crystal  space group  case  theory  lattice constant a [Å]  lattice constant c [Å]  density [g/cm³]  mean distance to the nearest neighbour [Å]  shortest distance from Y to its first shell of neighbours [Å]  longest distance from Y to its first shell of neighbours [Å]  measured
Y₂C  R-3m  biaxially strained by +1.5% in the (0001) plane  PBEsol  3.615  18.16  4.601  2.473  2.473  2.473  unstrained Y2C (anti-CdCl2 type, R-3m): a = 3.617, c = 17.96 Å